Computed values

When the Si vacancy at the Si core of the Frank partial of vacancy type in SiC [P63mc] (4H polytype, Burgers vector 1/4[0001], line along ⟨11-20⟩, fault plane (0001), lowest core structure found, one defect per 12.3 Å of line) is calculated with dielectric-dependent r²SCAN hybrid on r²SCAN geometries (remark: the same calculation in r2SCAN missed its lab check in Si; a neighbour fills the vacancy at the core or in the bulk), the defect–dislocation interaction energy at defect charge q = +1, with attraction counted as positive is 3.73 eV.

We ran GGA-PBEsol on Ru-Al divacancy in intermetallic Ru₂Al₃ [#139] (remark: not checked against measurements; uses lower magnetic states in which it wasn't relaxed) and found that its E_b (Al vacancy and Ru vacancy, positive = bound) is 0.68 eV.

We ran transition-state theory on r²SCAN+rVV10 on the reaction O-H* + WF6 → O-WF5* + HF on non-crystalline Al2O3 with 7.2 surface OH groups per square nanometer (1.11 nm² periodic slab, gas held at 10 Pa) (remark: this method missed its lab check on sticking probabilities; a higher saddle may lie on the way; includes a surface proton's move; one patch of a glass that a learned potential made; other bonds change too; the slab has a lower form) and found that its log10(r_net / s⁻¹) per site at 150 °C, competing reactions neglected is -1.3, its log10(r_net / s⁻¹) per site at 250 °C, competing reactions neglected is 2.1, its log10(r_net / s⁻¹) per site at 350 °C, competing reactions neglected is 3.7 and its log10(r_net / s⁻¹) per site at 450 °C, competing reactions neglected is 3.6.

We ran PBEsol (partly with r²SCAN force constants) + T-matrix and Boltzmann transport on C substituting for As in B3 aluminum arsenide (q = -1, n_def = 1 × 10²⁰ cm⁻³, no scattering by free carriers) (remark: the same calculation in r2SCAN missed its lab check on dopants that give free carriers; the defect's scattering is probably a little low) and found that its lattice thermal conductivity at 300 K with defect scattering from force-constant changes only is 45.9 W m⁻¹ K⁻¹.

When CHCC* dissociation into CH* and C2* on Mo(321) is calculated with rev-vdW-DF2 (remark: not checked against measurements), the ΔE of reaction with adsorbates at infinite separation is -0.21 eV.

When the reaction NH2(surface) + 1/2 Cl2(g) → Cl(surface) + 1/2 N2(g) + H2(g) on rearranged form of amorphous Si3N4 with NH2 and NH, after replacing 1.7 NH2 per nm² by Cl (1.16 nm² cell) is calculated with rev-vdW-DF2//r²SCAN+rVV10 (remark: not checked against measurements; its edge-sharing tetrahedra may be unusually reactive; one patch of a glass that a learned potential made), the average reaction energy from zero to this coverage is -0.51 eV.

When the V_Al–B complex in RuAl (ruthenium aluminide) [#221] (B coordinated by 8 Ru and 6 Al) is calculated with r²SCAN, the d_min(B-Ru) is 2.43 Å, the d_min(B-Al) is 3.06 Å and the d(B–V_Al) with the vacancy at the nearest ideal Al site is 0.00 Å.

When the reaction O-H* + Sn(NMe2)4 → O-Sn(NMe2)3* + HNMe2 (first ligand exchange) on non-crystalline SiO2 with 4.1 surface OH per nm² (1.45 nm² surface cell) is calculated with r²SCAN+rVV10 (remark: one patch of a glass that a learned potential made), the ZPE correction to the adsorption energy of the unreacted adsorbed state is -0.01 eV and the ΔZPE of reaction (separated reactants → separated products) is 0.01 eV.